First-principles data

rhombohedral WMoS4 [#160], P on the S site (site 4 of 4), substituted fraction x = 1/16 by vdW-DF-cx (remark: doubtful: it includes the strain energy of another functional's geometry) → substitution energy 2.00 eV
trigonal Mg2ZnO3 [#164], F on the O site (next to 3 Mg and 3 Zn), +3% (0001) biaxial strain ({111} of the parent cubic lattice), 1 out of 12 replaced by GGA-PBEsol → substitution energy 1.12 eV